Computed values

| Formula | Symmetry | Method | Result |
|---|---|---|---|
| SrPt2In2 | I4/mmm | PBEsol | wavenumber of the lowest-lying optical phonon at the Brillouin zone centre (negative if imaginary) 77.28 1/cm; phonon-limited in-plane resistivity ρ<sub>ab</sub> at 300 K 12.35 uOhm cm; phonon-limited electrical resistivity ρ<sub>c</sub> at 300 K 14.13 uOhm cm; EPC constant λ 0.394; average distance an electron travels between collisions at 300 K 9.681 nm |
| AuAg<sub>3</sub>S<sub>2</sub> | R32 | PBEsol | wavenumber of the lowest-lying optical phonon at the Brillouin zone centre (negative if imaginary) 41.58 1/cm; average electronic part of the relative permittivity 9.149; long-wavelength refractive index n<sub>∞</sub> averaged over polarisation directions 3.025 |